Pd₁₂Mn₃Ta (P4/mmm, No. 123) / DFT-r2SCAN / ρ 11.26 g/cc / E_hull (compound itself excluded from the hull) 11 meV atom⁻¹ / atomization energy per atom 4.59 eV/atom / density of states at the Fermi level 0.52 per eV per atom